| Formula | Case | Theory | Remark | First-neighbour distance of the Pb atom [Å] |
|---|---|---|---|---|
| an extra Pb atom in hydrogenated amorphous silicon nitride (SiN:H) with 20% H | charge 0, mean over cells' lowest sites | r2SCAN | this method missed its lab check; the glass is a bond-switching model; the guest binds to a flaw of the glass in some cells | 2.21 |